Computed values

crystal & system & method & remark & result \\
\hline
unsupported (010) thin film of brookite-phase TiO2 with 2 cation layers & clean slab, indexed to a 9.2 × 5.4 × 5.1 Å bulk cell & r²SCAN+rVV10 & this method missed its lab check; the film left that phase as it relaxed, and what it became depends on the search & relative change in interlayer spacing from the bulk value for cation layers 1 and 2 (layer 1 at the surface, mean of the two faces) -12.9 % \\
m-ZrO2 (100) slab in vacuum (P21/c, 6 cation layers) & 2 HF adsorbed on each surface per 28 Å² cell & r²SCAN+rVV10 & not checked against measurements & relative change in interlayer spacing from the bulk value for cation layers 1 and 2 (layer 1 at the surface, mean of the two faces) 0.2 %; relative change in interlayer spacing from the bulk value for cation layers 2 and 3 (layer 1 at the surface, mean of the two faces) 0.0 %; relative change in interlayer spacing from the bulk value for cation layers 3 and 4 (layer 1 at the surface, mean of the two faces) 0.0 % \\
free-standing (110) film of 14 cation layers cut from zinc blende (F-43m) ZnO & clean slab, indexed to a 4.5 × 4.5 × 4.5 Å bulk cell & r²SCAN+rVV10 & this method missed its lab check & relative change in interlayer spacing from the bulk value for cation layers 1 and 2 (layer 1 at the surface, mean of the two faces) -17.2 %; relative change in interlayer spacing from the bulk value for cation layers 2 and 3 (layer 1 at the surface, mean of the two faces) 4.3 %; relative change in interlayer spacing from the bulk value for cation layers 3 and 4 (layer 1 at the surface, mean of the two faces) -1.8 %; relative change in interlayer spacing from the bulk value for cation layers 4 and 5 (layer 1 at the surface, mean of the two faces) 0.9 %; relative change in interlayer spacing from the bulk value for cation layers 5 and 6 (layer 1 at the surface, mean of the two faces) -0.4 %; relative change in interlayer spacing from the bulk value for cation layers 6 and 7 (layer 1 at the surface, mean of the two faces) 0.3 % \\
a free-standing (111) film of 3 cation layers cut from polar orthorhombic (Pca21) Hf0.5Zr0.5O2 & polar axis c, Hf and Zr in alternate planes, 1×2 cell, with 1 × (O²⁻ added on the positive face and O²⁻ taken off on the negative face) per 91 Å² cell & r²SCAN+rVV10 & not checked against measurements & percent change in the distance between cation planes 1 and 2 with respect to the bulk (counting from the positively polarized surface) 2.1 %; percent change in the distance between cation planes 2 and 3 with respect to the bulk (counting from the positively polarized surface) -0.4 % \\
free-standing (0001)-cut membrane of corundum-structured Al2O3 (R-3c) comprising 8 cationic layers & indexed in a 4.8 × 4.8 × 13.0 Å basis, double-sided HF adsorption, 2 per side per 20 Å² cell & r²SCAN+rVV10 & not checked against measurements; sensitive to the arrangement of H & interlayer relaxation between cation layers 1 and 2 relative to the bulk (numbered from the surface with the higher vacuum level) -4.6 %; interlayer relaxation between cation layers 2 and 3 relative to the bulk (numbered from the surface with the higher vacuum level) 3.1 %; interlayer relaxation between cation layers 3 and 4 relative to the bulk (numbered from the surface with the higher vacuum level) -0.3 %; interlayer relaxation between cation layers 4 and 5 relative to the bulk (numbered from the surface with the higher vacuum level) -0.1 %; interlayer relaxation between cation layers 5 and 6 relative to the bulk (numbered from the surface with the higher vacuum level) -0.3 %; interlayer relaxation between cation layers 6 and 7 relative to the bulk (numbered from the surface with the higher vacuum level) 3.1 % \\
m-HfO2 (110) slab in vacuum (P21/c, 4 cation layers) & bare surfaces & r²SCAN+rVV10 & this method missed its lab check & relative change in interlayer spacing from the bulk value for cation layers 1 and 2 (layer 1 at the surface, mean of the two faces) -21.4 %; relative change in interlayer spacing from the bulk value for cation layers 2 and 3 (layer 1 at the surface, mean of the two faces) 14.4 % \\
a free-standing (0001) film of 4 cation layers cut from layered hexagonal (P63/mmc) AlN & indexed on a 3.3 × 3.3 × 4.1 Å cell, bare & r²SCAN+rVV10 & this method missed its lab check & relative change in interlayer spacing from the bulk value for cation layers 1 and 2 (layer 1 at the surface, mean of the two faces) -3.0 %; relative change in interlayer spacing from the bulk value for cation layers 2 and 3 (layer 1 at the surface, mean of the two faces) 1.1 % \\
unsupported (0001) nanosheet of 2 cation layers taken from the wurtzite polymorph of GaN (P6_3mc) & (2×2) surface cell of 35 Å², F⁻ added to the positive face and H⁺ to the negative face, 3 of each & r²SCAN+rVV10 & not checked against measurements & percent change in the distance between cation planes 1 and 2 with respect to the bulk (counting from the positively polarized surface) -0.3 % \\
free-standing (11-20)-cut membrane of corundum-structured Ga2O3 (R-3c) comprising 7 cationic layers & clean slab, indexed to a 5.0 × 5.0 × 13.4 Å bulk cell & r²SCAN+rVV10 & this method missed its lab check & relative change in interlayer spacing from the bulk value for cation layers 1 and 2 (layer 1 at the surface, mean of the two faces) 3.4 %; relative change in interlayer spacing from the bulk value for cation layers 2 and 3 (layer 1 at the surface, mean of the two faces) 0.2 %; relative change in interlayer spacing from the bulk value for cation layers 3 and 4 (layer 1 at the surface, mean of the two faces) 0.0 % \\
isolated slab of 6 cation layers cleaved from bulk rutile SnO2 (P42/mnm) along the (100) plane & 2×1 slab model with a 30 Å² cross section, 2 NH3 added to each of its two faces & r²SCAN+rVV10 & not checked against measurements & relative change in interlayer spacing from the bulk value for cation layers 1 and 2 (layer 1 at the surface, mean of the two faces) 1.0 %; relative change in interlayer spacing from the bulk value for cation layers 2 and 3 (layer 1 at the surface, mean of the two faces) 0.1 %; relative change in interlayer spacing from the bulk value for cation layers 3 and 4 (layer 1 at the surface, mean of the two faces) 0.1 % \\
a free-standing (0001) film of 4 cation layers cut from hexagonal (P-3m1) La2O3 & indexed on a 3.9 × 3.9 × 6.1 Å cell, 2×2 cell, with 3 H2O taken up on each face per 53 Å² cell & r²SCAN+rVV10 & not checked against measurements; the film left that phase as it relaxed, and what it became depends on the search; the phase may yet survive in DFT & relative change in interlayer spacing from the bulk value for cation layers 1 and 2 (layer 1 at the surface, mean of the two faces) 13.8 %; relative change in interlayer spacing from the bulk value for cation layers 2 and 3 (layer 1 at the surface, mean of the two faces) 1.3 % \\
isolated slab of 4 cation layers cleaved from bulk rutile GeO2 (P42/mnm) along the (110) plane & bare slab subjected to a biaxial strain of +2% & r²SCAN+rVV10 & this method missed its lab check & relative change in interlayer spacing from the bulk value for cation layers 1 and 2 (layer 1 at the surface, mean of the two faces) 1.0 %; relative change in interlayer spacing from the bulk value for cation layers 2 and 3 (layer 1 at the surface, mean of the two faces) 0.2 % \\